Within r²SCAN, magnesium scandium titanium nitride (MgSc5Ti13N20) (P1) is found to have a density ρ of 4.85 g cm⁻³, an E_hull (compound itself excluded from the hull) of 11 meV/atom, an energy of cohesion of 6.51 eV atom⁻¹ and a DOS(E_F) of 0.26 per eV per atom.

Within r²SCAN, ordered Ge0.875Si0.125 (P-43m) is found to have a density ρ of 4.96 g cm⁻³, an E_hull (compound itself excluded from the hull) of 4 meV/atom and an energy of cohesion of 3.97 eV atom⁻¹.

NH4LiSeO4 (Pna2_1) was studied in r²SCAN, where its density ρ equals 2.40 g cm⁻³, its E_hull (compound itself excluded from the hull) equals 144 meV/atom and its energy of cohesion equals 3.64 eV atom⁻¹.

TeSe3 (P3121) was studied in r²SCAN, where its density ρ equals 4.94 g cm⁻³, its E_hull (compound itself excluded from the hull) equals 2 meV/atom and its energy of cohesion equals 2.47 eV atom⁻¹.